- Zr3Be2Pb2Si2 (space group P-3m1): r2SCAN meta-GGA atomic volume 19.0 Å³ per atom
- LaVO4 (space group P21/c), (011) surface: r2SCAN meta-GGA surface energy per unit area 0.53 J/m^2